gaseous C6H6O2P (SMILES O=[P](O)c1ccccc1) by ωB97M-V//ωB97X-D3(BJ) (remark: not checked against measurements) -> adiabatic ionisation energy 6.85 eV
gaseous CH, name: methylidyne by ωB97M-V//ωB97X-D3(BJ) -> adiabatic ionisation energy 10.67 eV, adiabatic electron affinity (EA_a) 1.24 eV
gaseous V(SH)2, name: bis(sulfanyl)vanadium by B2GP-PLYP-D3(BJ)//ωB97X-D3(BJ) (remark: not checked against measurements; spin-contaminated) -> adiabatic ionisation energy 8.05 eV
gaseous BiMe2, name: dimethylbismuth by ωB97M-V//ωB97X-D3(BJ) -> adiabatic ionisation energy 7.14 eV
gaseous GeCl3(NEt2), name: trichloro(diethylamino)germane by PBE0-D3(BJ)//ωB97X-D3(BJ) (remark: not checked against measurements; the ion is at best metastable) -> adiabatic ionisation energy 8.09 eV
gaseous GaCl3(PH3), name: trichloro(phosphine)gallium by CCSD(T)//ωB97X-D3(BJ) (remark: not checked against measurements; DFT may falsely share the charge between the ion's pieces) -> adiabatic IP (cation fragments into a weakly bound complex) 9.89 eV
gaseous GeH2Br2, name: dibromogermane by CCSD(T)//ωB97X-D3(BJ) (remark: not checked against measurements) -> adiabatic ionisation energy 10.18 eV, adiabatic electron affinity (EA_a) 1.18 eV, vertical photodetachment energy of the anion 2.89 eV
gaseous ZnCl(OiPr), name: chloro(isopropoxo)zinc by ωB97M-V//ωB97X-D3(BJ) (remark: not checked against measurements; the ion is at best metastable) -> adiabatic ionisation energy 9.36 eV
gaseous CHFCl, name: chlorofluoromethyl radical by r2SCAN-D4//ωB97X-D3(BJ) -> adiabatic ionisation energy 8.52 eV
gaseous InI, name: indium monoiodide by r2SCAN-D4//ωB97X-D3(BJ) (remark: not checked against measurements; the ion may have a lower form) -> adiabatic ionisation energy 8.72 eV
gaseous Si2H5, name: disilanyl radical by PBE0-D3(BJ)//ωB97X-D3(BJ) -> adiabatic ionisation energy 7.73 eV
gaseous BaI, name: barium monoiodide by r2SCAN-D4//ωB97X-D3(BJ) (remark: not checked against measurements; the ion may have a lower form; the neutral has a lower form) -> adiabatic ionisation energy 4.96 eV
gaseous RhOBr, name: bromooxorhodium by PBE0-D3(BJ)//ωB97X-D3(BJ) (remark: not checked against measurements; a ground state's spin is unsure) -> adiabatic ionisation energy 9.65 eV
gaseous HfCp, name: (cyclopentadienyl)hafnium by CCSD(T)//ωB97X-D3(BJ) (remark: not checked against measurements; spin-contaminated; a ground state's spin is unsure) -> adiabatic ionisation energy 6.16 eV
gaseous GaHI2, name: hydridodiiodogallium by r2SCAN-D4//ωB97X-D3(BJ) (remark: not checked against measurements) -> adiabatic ionisation energy 9.12 eV, adiabatic electron affinity (EA_a) 1.69 eV
gaseous GeHI, name: iodogermylene by ωB97M-V//ωB97X-D3(BJ) (remark: not checked against measurements) -> adiabatic ionisation energy 8.93 eV, adiabatic electron affinity (EA_a) 1.52 eV
gaseous TiF4(CO), name: carbonyltetrafluorotitanium by PBE0-D3(BJ)//ωB97X-D3(BJ) (remark: not checked against measurements; DFT may falsely share the charge between the ion's pieces) -> adiabatic IP (cation fragments into a weakly bound complex) 12.07 eV
gaseous NiCl2(thf), name: dichloro(tetrahydrofuran)nickel by PBE0-D3(BJ)//ωB97X-D3(BJ) (remark: not checked against measurements; DFT may falsely share the charge between the ion's pieces) -> adiabatic IP (cation fragments into a weakly bound complex) 8.60 eV
gaseous AsCl2(OtBu), name: (tert-butoxy)dichloroarsine by r2SCAN-D4//ωB97X-D3(BJ) (remark: not checked against measurements; the ion is at best metastable) -> adiabatic ionisation energy 9.26 eV
gaseous CuH2, name: copper dihydride by ωB97M-V//ωB97X-D3(BJ) (remark: not checked against measurements; the double hybrid and the other functionals disagree) -> adiabatic IP (cation undergoes rearrangement) 6.65 eV, vertical electron affinity 1.63 eV, adiabatic electron affinity (EA_a) 2.49 eV
gaseous ZnCl(OH2), name: aquachlorozinc by ωB97M-V//ωB97X-D3(BJ) (remark: not checked against measurements) -> adiabatic ionisation energy 6.71 eV
gaseous MoCl4(OMe2), name: tetrachloro(dimethyl ether)molybdenum by ωB97M-V//ωB97X-D3(BJ) (remark: not checked against measurements) -> adiabatic ionisation energy 8.38 eV
gaseous Ni(NH2)2, name: diamidonickel by CCSD(T)//ωB97X-D3(BJ) (remark: not checked against measurements; a ground state's spin is unsure) -> adiabatic ionisation energy 8.37 eV
gaseous CH3CH2CH(CH3)NHC(CH3)CH2CH3 by ωB97M-V//ωB97X-D3(BJ) (remark: not checked against measurements) -> adiabatic ionisation energy 4.61 eV
gaseous SiF3, name: silicon trifluoride by PBE0-D3(BJ)//ωB97X-D3(BJ) -> adiabatic ionisation energy 9.24 eV
gaseous GeBr4, name: germanium tetrabromide by ωB97M-V//ωB97X-D3(BJ) (remark: not checked against measurements) -> adiabatic ionisation energy 10.28 eV, vertical electron affinity 1.27 eV, adiabatic electron affinity (EA_a) 2.26 eV, vertical photodetachment energy of the anion 3.44 eV
gaseous CH3CH2C(O)CH2 by ωB97M-V//ωB97X-D3(BJ) (remark: not checked against measurements) -> adiabatic IP (cation undergoes rearrangement) 6.61 eV
gaseous V, name: vanadium atom by ωB97M-V//ωB97X-D3(BJ) (remark: not checked against measurements; a ground state's spin is unsure) -> adiabatic ionisation energy 6.62 eV
gaseous SiHI2, name: diiodosilyl radical by ωB97M-V//ωB97X-D3(BJ) -> adiabatic ionisation energy 7.34 eV
gaseous AlClI, name: chloroiodoaluminium by r2SCAN-D4//ωB97X-D3(BJ) -> adiabatic ionisation energy 7.59 eV
gaseous Ni(OMe)2, name: dimethoxonickel by B2GP-PLYP-D3(BJ)//ωB97X-D3(BJ) (remark: not checked against measurements; a ground state's spin is unsure) -> adiabatic ionisation energy 9.45 eV
gaseous NI3, name: nitrogen triiodide by PBE0-D3(BJ)//ωB97X-D3(BJ) (remark: not checked against measurements) -> adiabatic ionisation energy 8.11 eV, vertical electron affinity 2.24 eV, adiabatic electron affinity (EA_a) 2.78 eV, vertical photodetachment energy of the anion 2.81 eV